Simulation summary

## triclinic Al₂Zn₃SeS₅ [P1, #1], temperature: 300
HSE06 results
largest principal value of the lattice thermal conductivity tensor at room temperature (HSE06, phonon BTE): 10.19 W/m-K
direction-averaged LTC in the isotopically pure limit at room temperature (phonon BTE at the HSE06 level): 9.96 W/m-K
proportion of heat-carrying phonon scattering due to 4-phonon interactions at room temperature (Peierls-Boltzmann equation, HSE06 hybrid functional): 8.7 %
cutoff MFP giving half of the total lattice thermal conductivity at room temperature by the BTE with the HSE06 hybrid functional: 166.1 nm
κL along a at room temperature (HSE06, BTE): 9.92 W/m-K
b-axis lattice thermal conductivity at room temperature (HSE06, phonon BTE): 9.66 W/m-K

## Sc2HfO5 [Cmc21]
HSE06 results
largest principal value of the lattice thermal conductivity tensor at room temperature (HSE06, phonon BTE): 14.23 W/m-K
ΔκL/κL from natural to isotopically pure composition (HSE06, 300 K): 0.24 %

## farringtonite Mg₃P₂O₈, temperature: 300
HSE06 results
largest principal value of the lattice thermal conductivity tensor at room temperature (HSE06, phonon BTE): 8.29 W/m-K
direction-averaged LTC in the isotopically pure limit at room temperature (phonon BTE at the HSE06 level): 6.43 W/m-K
proportion of heat-carrying phonon scattering due to 4-phonon interactions at room temperature (Peierls-Boltzmann equation, HSE06 hybrid functional): 8.0 %
cutoff MFP giving half of the total lattice thermal conductivity at room temperature by the BTE with the HSE06 hybrid functional: 22.0 nm
κL along a at room temperature (HSE06, BTE): 7.94 W/m-K
b-axis lattice thermal conductivity at room temperature (HSE06, phonon BTE): 4.77 W/m-K

## rhombohedral ZrGeO₃ [R-3, #148], temperature: 300
HSE06+D3 results
largest principal value of the lattice thermal conductivity tensor at room temperature (HSE06, phonon BTE): 7.84 W/m-K
direction-averaged LTC in the isotopically pure limit at room temperature (phonon BTE at the HSE06 level): 5.98 W/m-K
proportion of heat-carrying phonon scattering due to 4-phonon interactions at room temperature (Peierls-Boltzmann equation, HSE06 hybrid functional): 6.2 %
cutoff MFP giving half of the total lattice thermal conductivity at room temperature by the BTE with the HSE06 hybrid functional: 45.0 nm
κL along a at room temperature (HSE06, BTE): 7.84 W/m-K
b-axis lattice thermal conductivity at room temperature (HSE06, phonon BTE): 7.84 W/m-K

## Y4C2F [R-3m], temperature: 300
HSE06+D3 results
remark: without scattering by electrons; metallic, and in good metals electrons carry most of the heat; the lattice part leaves out scattering by electrons, so may be too high
largest principal value of the lattice thermal conductivity tensor at room temperature (HSE06, phonon BTE): 5.68 W/m-K
direction-averaged LTC in the isotopically pure limit at room temperature (phonon BTE at the HSE06 level): 4.28 W/m-K
κL along a at room temperature (HSE06, BTE): 5.68 W/m-K
b-axis lattice thermal conductivity at room temperature (HSE06, phonon BTE): 5.68 W/m-K
κL along c at room temperature (HSE06, phonon BTE): 1.45 W/m-K

## orthorhombic Nd₂S₃ [Pnma, #62]
HSE06 results
largest principal value of the lattice thermal conductivity tensor at room temperature (HSE06, phonon BTE): 3.72 W/m-K

## orthorhombic Mg₂AsN₃ [Cmc2₁, #36]
HSE06 results
largest principal value of the lattice thermal conductivity tensor at room temperature (HSE06, phonon BTE): 50.95 W/m-K

## m-ZrO₂
HSE06 results
largest principal value of the lattice thermal conductivity tensor at room temperature (HSE06, phonon BTE): 11.21 W/m-K
ΔκL/κL from natural to isotopically pure composition (HSE06, 300 K): 1.0 %

## columbite-type Nb₂CaO₆, temperature: 300
HSE06 results
largest principal value of the lattice thermal conductivity tensor at room temperature (HSE06, phonon BTE): 5.58 W/m-K
direction-averaged LTC in the isotopically pure limit at room temperature (phonon BTE at the HSE06 level): 3.82 W/m-K
proportion of heat-carrying phonon scattering due to 4-phonon interactions at room temperature (Peierls-Boltzmann equation, HSE06 hybrid functional): 6.7 %
cutoff MFP giving half of the total lattice thermal conductivity at room temperature by the BTE with the HSE06 hybrid functional: 18.3 nm
κL along a at room temperature (HSE06, BTE): 2.93 W/m-K
b-axis lattice thermal conductivity at room temperature (HSE06, phonon BTE): 2.86 W/m-K

## orthorhombic Ta₂HgO₆ [Pbcn, #60]
HSE06 results
largest principal value of the lattice thermal conductivity tensor at room temperature (HSE06, phonon BTE): 2.93 W/m-K

## Sr2GaSbO6 [R-3], temperature: 300
HSE06 results
largest principal value of the lattice thermal conductivity tensor at room temperature (HSE06, phonon BTE): 2.87 W/m-K
direction-averaged LTC in the isotopically pure limit at room temperature (phonon BTE at the HSE06 level): 2.62 W/m-K
proportion of heat-carrying phonon scattering due to 4-phonon interactions at room temperature (Peierls-Boltzmann equation, HSE06 hybrid functional): 21.0 %
cutoff MFP giving half of the total lattice thermal conductivity at room temperature by the BTE with the HSE06 hybrid functional: 1.9 nm
κL along a at room temperature (HSE06, BTE): 2.49 W/m-K
b-axis lattice thermal conductivity at room temperature (HSE06, phonon BTE): 2.49 W/m-K

## tetragonal BeCd₃S₄ [I-42m, #121]
HSE06 results
largest principal value of the lattice thermal conductivity tensor at room temperature (HSE06, phonon BTE): 7.64 W/m-K

## BaNi2F6 [P-31m], temperature: 300
HSE06 results
remark: without scattering by spins
largest principal value of the lattice thermal conductivity tensor at room temperature (HSE06, phonon BTE): 3.39 W/m-K
direction-averaged LTC in the isotopically pure limit at room temperature (phonon BTE at the HSE06 level): 3.18 W/m-K
κL along a at room temperature (HSE06, BTE): 3.39 W/m-K
b-axis lattice thermal conductivity at room temperature (HSE06, phonon BTE): 3.39 W/m-K
κL along c at room temperature (HSE06, phonon BTE): 2.73 W/m-K

## orthorhombic TiSc₂O₅ [Cmcm, #63]
HSE06 results
largest principal value of the lattice thermal conductivity tensor at room temperature (HSE06, phonon BTE): 9.61 W/m-K

## orthorhombic SrLiAs [Pnma, #62]
HSE06 results
largest principal value of the lattice thermal conductivity tensor at room temperature (HSE06, phonon BTE): 3.41 W/m-K

## tetragonal MoAl₂O₆ [P4₂/mnm, #136]
HSE06 results
largest principal value of the lattice thermal conductivity tensor at room temperature (HSE06, phonon BTE): 10.40 W/m-K